When Zn at the Σ9 (114)[1-10] symmetric tilt grain boundary in fcc Cu (0.92 solute atoms per nm²) is calculated with DFT (PBEsol) (remark: the same calculation in r2SCAN missed its lab check; a lower structure may exist), the segregation energy at the most stable site, relative to the most stable site in bulk Cu (negative = bound) is -0.09 eV.